First-principles data

[PET-OMAD-S (machine-learned potential)] BiGaO3 (space group R3c), -1.5% biaxial strain in the (0001) plane: V/N = 11.8 Å3/atom
[DFT (PBEsol)] Hf5ZrN6 (space group P2/m): V/N = 11.4 Å3/atom